Formula; Case; Theory; E_surf [J/m^2]
Ir3Ge7-type molybdenum antimonide; (111) surface plane; DFT (r2SCAN); 0.91